{"compound": "α-cristobalite SiO2(101) with a single-silanol density of 4.9 nm⁻²", "system": "band of the torsion of OH bonded to Hf (one mode per cell) at the reacting site after the step O-HfCl(OH)2* + H2O → O-Hf(OH)3* + HCl (earlier: HfCl4 binds at O-H and loses Cl as HCl, then H2O replaces the grafted group's Cl with OH, releasing HCl (twice)), 1.6 nm² per periodic cell", "method": "PBEsol", "remark": "not checked against measurements; the product may have lower forms; less sure, as it couples to atoms that were held", "infrared intensity I⊥ (per cell, field perpendicular to the surface plane) [km/mol]": 15}